Simulation summary

DFT-r2SCAN gives Y$_{4}$Mg$_{3}$Tl (R$\bar{3}$m, No. 166) a mass that the first step takes up as H2 of 0.32 %.
DFT-r2SCAN gives Nb5Ga3 (I4/mcm) a mass that the first step takes up as H2 of 0.06 %.